rhombohedral Al2Pt4MgLa (#166) | r2SCAN | CIE 1976 lightness: 86 | a*: -2 | b*: 12 | C* value in CIELAB color space: 12
monoclinic Sn4Rh2Ni (#12) | r2SCAN | CIE 1976 lightness: 78 | a*: 1 | b*: 4 | C* value in CIELAB color space: 4
Ba2PdCuSn4 (Amm2) | r2SCAN | CIE 1976 lightness: 73 | a*: 0.00 | b*: 4 | C* value in CIELAB color space: 4
La3RuAl3Sn2 (P-62m) | r2SCAN | CIE 1976 lightness: 76 | a*: -1 | b*: -1 | C* value in CIELAB color space: 2
tetragonal BiIn3Hf12 (#123) | r2SCAN | CIE 1976 lightness: 79 | a*: 2 | b*: 4 | C* value in CIELAB color space: 4
tetragonal Al5CuPd4 (#123) | r2SCAN | CIE 1976 lightness: 72 | a*: 17 | b*: 1 | C* value in CIELAB color space: 17
tetragonal ZnPd4Mg3 (#139) | r2SCAN | CIE 1976 lightness: 82 | a*: 2 | b*: 9 | C* value in CIELAB color space: 10
hexagonal Hf4GaC2Bi (#187) | r2SCAN | CIE 1976 lightness: 77 | a*: 0.00 | b*: 6 | C* value in CIELAB color space: 6
orthorhombic AuVNb6 (#65) | r2SCAN | CIE 1976 lightness: 83 | a*: 0.00 | b*: 6 | C* value in CIELAB color space: 6
monoclinic Au8Ag3Cu2 (#10) | r2SCAN | CIE 1976 lightness: 86 | a*: 5 | b*: 14 | C* value in CIELAB color space: 15
monoclinic Al2Ga2Ag5 (#12) | r2SCAN | CIE 1976 lightness: 90 | a*: -1 | b*: 0.00 | C* value in CIELAB color space: 1
cubic ZnPdRhY (#216) | r2SCAN | CIE 1976 lightness: 79 | a*: 1 | b*: 7 | C* value in CIELAB color space: 7
Hf2MoAl (P4/mmm) | r2SCAN | CIE 1976 lightness: 76 | a*: 1 | b*: -4 | C* value in CIELAB color space: 4
tetragonal InAuAg6 (#123) | r2SCAN | CIE 1976 lightness: 95 | a*: -1 | b*: 5 | C* value in CIELAB color space: 5
rhombohedral ZnRh4ZrSc2 (#166) | r2SCAN | CIE 1976 lightness: 70 | a*: 7 | b*: 2 | C* value in CIELAB color space: 7
monoclinic Sc5S6 (#12) | r2SCAN | CIE 1976 lightness: 34 | a*: 26 | b*: -17 | C* value in CIELAB color space: 31